| crystal | case | theory | remark | thermochemical threshold energy at 0 K [eV] |
|---|---|---|---|---|
| gas-phase ion-pair formation e⁻ + MoCp(allyl)(CO)2 → Mo(allyl)(CO)2⁺ + Cp⁻ + e⁻ | - | B2GP-PLYP-D3(BJ)//ωB97X-D3(BJ) | not checked against measurements | 10.06 |
| gas-phase dissociative ionization e⁻ + SnMe2(NH2) → SnMe2⁺ + NH2 + 2 e⁻ | - | ωB97M-V//ωB97X-D3(BJ) | not checked against measurements | 9.76 |
| electron-impact dissociative attachment of CFI gas forming CI and F⁻ | - | B2GP-PLYP-D3(BJ)//ωB97X-D3(BJ) | not checked against measurements | 1.49 |
| gas-phase reaction e + Fe(PF$_3$)$_3$ → PF$_3$⁺ + Fe(PF$_3$)$_2$ + 2e | - | r2SCAN-D4//ωB97X-D3(BJ) | not checked against measurements | 12.86 |
| the gas-phase dissociative ionization e⁻ + CH2OMe → HCHO⁺ + CH3 + 2 e⁻ | parent molecule: methoxymethyl radical | B2GP-PLYP-D3(BJ)//ωB97X-D3(BJ) | not checked against measurements | 11.15 |
| gas-phase dissociative ionization e⁻ + SiEt(OMe)2 → Si(OMe)2⁺ + C2H5 + 2 e⁻ | - | ωB97M-V//ωB97X-D3(BJ) | not checked against measurements | 9.98 |
| the gas-phase dissociative ionization e⁻ + HfF3(NMe2) → HfF3 + NMe2⁺ + 2 e⁻ | - | ωB97M-V//ωB97X-D3(BJ) | not checked against measurements; a ground state's spin is unsure; the ion is taken intact, though it has a lower isomer | 12.95 |
| the gas-phase dissociative ionization e⁻ + IrCl3(NH2) → IrCl2(NH2)⁺ + Cl + 2 e⁻ | - | PBE0-D3(BJ)//ωB97X-D3(BJ) | not checked against measurements | 10.93 |
| the gas-phase dissociative electron attachment e⁻ + GeHI → GeI⁻ + H | - | r2SCAN-D4//ωB97X-D3(BJ) | not checked against measurements | 1.08 |
| gas-phase negative-ion formation process PdS + e⁻ → S + Pd⁻ | - | ωB97M-V//ωB97X-D3(BJ) | not checked against measurements | 2.11 |
| the gas-phase dissociative ionization e⁻ + GeMeCl2 → GeMeCl + Cl⁺ + 2 e⁻ | - | r2SCAN-D4//ωB97X-D3(BJ) | not checked against measurements | 15.86 |
| ionizing collision of an electron with a free MnO$_2$F molecule producing MnOF + O⁺ + 2e | - | PBE0-D3(BJ)//ωB97X-D3(BJ) | not checked against measurements; a ground state's spin is unsure | 17.16 |
| the gas-phase dissociative ionization e⁻ + MnO3Cl → MnO2Cl⁺ + O + 2 e⁻ | - | B2GP-PLYP-D3(BJ)//ωB97X-D3(BJ) | not checked against measurements; the double hybrid and the other functionals disagree | 18.87 |
| gas-phase ion-pair formation e⁻ + Ni(OMe) → Ni⁺ + OCH3⁻ + e⁻ | - | r2SCAN-D4//ωB97X-D3(BJ) | not checked against measurements; the double hybrid and the other functionals disagree | 9.66 |
| the gas-phase dissociative electron attachment e⁻ + CF2Cl2 → CFCl2 + F⁻ | - | ωB97M-V//ωB97X-D3(BJ) | not checked against measurements | 1.61 |
| ionizing collision of an electron with a free OBr$_2$ molecule producing BrO + Br⁺ + 2e | - | PBE0-D3(BJ)//ωB97X-D3(BJ) | not checked against measurements | 12.95 |
| the gas-phase dissociative electron attachment e⁻ + CCl2BrI → CClBrI + Cl⁻ | - | ωB97M-V//ωB97X-D3(BJ) | not checked against measurements | -0.68 |
| H⁻ + CCl$_2$CCl⁺ ion-pair channel of gas-phase C$_2$HCl$_3$ under electron impact | parent molecule: trichloroethylene | ωB97M-V//ωB97X-D3(BJ) | not checked against measurements | 12.64 |
| gas-phase reaction e + BH$_2$(OH$_2$) → H$_2$O⁺ + BH$_2$ + 2e | - | r2SCAN-D4//ωB97X-D3(BJ) | not checked against measurements; the neutral has a lower form | 13.02 |
| the gas-phase dissociative electron attachment e⁻ + CuFCl → CuCl⁻ + F | - | ωB97M-V//ωB97X-D3(BJ) | not checked against measurements | 2.03 |
| H⁻ + TaCl$_2$⁺ ion-pair channel of gas-phase TaHCl$_2$ under electron impact | - | PBE0-D3(BJ)//ωB97X-D3(BJ) | not checked against measurements | 10.15 |
| gas-phase dissociative electron attachment e⁻ + CoCp(CO)2 → Co(CO)2⁻ + Cp | - | CCSD(T)//ωB97X-D3(BJ) | not checked against measurements; some of this molecule's thresholds have a large triples correction; a ground state's spin is unsure | 3.54 |
| ionizing electron–GaCl$_2$(OH$_2$) collision in the gas phase that yields the GaCl$_2$ cation, a neutral H$_2$O fragment and 2 free electrons | - | ωB97M-V//ωB97X-D3(BJ) | not checked against measurements | 8.72 |
| gas-phase dissociative ionization e⁻ + GeCl2(PMe3) → GeCl2⁺ + PMe3 + 2 e⁻ | - | B2GP-PLYP-D3(BJ)//ωB97X-D3(BJ) | not checked against measurements | 11.30 |
| the gas-phase dissociative ionization e⁻ + AlH2(NMe3) → AlH(NMe3) + H⁺ + 2 e⁻ | - | r2SCAN-D4//ωB97X-D3(BJ) | not checked against measurements | 16.36 |
| ionizing electron–Sc(NH$_2$)$_2$ collision in the gas phase that yields the Sc(NH$_2$) cation, a neutral NH$_2$ fragment and 2 free electrons | - | B2GP-PLYP-D3(BJ)//ωB97X-D3(BJ) | not checked against measurements | 10.14 |
| gas-phase electron–MoH(CO)2 collision process yielding the Mo(CO)2⁺ fragment ion, a neutral H atom and 2 free electrons | - | ωB97M-V//ωB97X-D3(BJ) | not checked against measurements | 9.47 |
| electron-impact dissociative attachment of SiH$_2$(OH$_2$) gas forming SiH(OH$_2$) and H⁻ | - | B2GP-PLYP-D3(BJ)//ωB97X-D3(BJ) | not checked against measurements | 2.69 |
| gas-phase dissociative electron attachment e⁻ + 1,2,4,5-C6H2F4 → C6H2F3 (SMILES Fc1[c]cc(F)c(F)c1) + F⁻ | parent molecule: 1,2,4,5-tetrafluorobenzene | B2GP-PLYP-D3(BJ)//ωB97X-D3(BJ) | not checked against measurements | 1.96 |
| gas-phase dissociative ionization e⁻ + Hmmp → (CH3)2COH⁺ + CH2OMe + 2 e⁻ | parent molecule: 1-methoxy-2-methyl-2-propanol | PBE0-D3(BJ)//ωB97X-D3(BJ) | - | 9.48 |
| gas-phase dissociative ionization e⁻ + AlMe2(OH) → AlMe(OH)⁺ + CH3 + 2 e⁻ | - | PBE0-D3(BJ)//ωB97X-D3(BJ) | not checked against measurements | 10.05 |
| gas-phase dissociative electron attachment e⁻ + HfCl4(SMe2) → HfCl3(SMe2)⁻ + Cl | - | PBE0-D3(BJ)//ωB97X-D3(BJ) | not checked against measurements; a ground state's spin is unsure | 4.39 |